Calculated properties

* Br-covered NiAl(110) (1.1 Br/nm² on the terrace), etch step *Ni + *Br → NiBr(g) (the Ni is an adatom, and takes Br from the terrace), 0.92 nm² surface cell: rev-vdW-DF2//r2SCAN+rVV10 (remark: not checked against measurements; its electronic state is in doubt; the open-shell product is less sure) E_des(product) 3.62 eV
* GaN(0001) with 3 Cl per 4 outermost Ga atoms, ligand transfer Cl* + H(Me2amd) → Me2amd* + HCl (Me2amd = N,N'-dimethylacetamidinate), which hands Me2amd to a top Ga atom (originally bonded to 3 N and 2 Cl), 1.05 nm² surface cell: rev-vdW-DF2//r2SCAN+rVV10 (remark: not checked against measurements; includes a rearrangement after desorption; the polar slab has an unscreened field) E_des(product) -0.43 eV